Computed values

1. Zr5ScN4 (space group C2/m, No. 12), isolated Tl solute atom: r²SCAN heat of solution of Tl on Zr's site 2.61 eV, heat of solution of Tl on Zr's site at saturation 3.07 eV, change of volume by one atom of Tl on Zr's site 1.7 Å³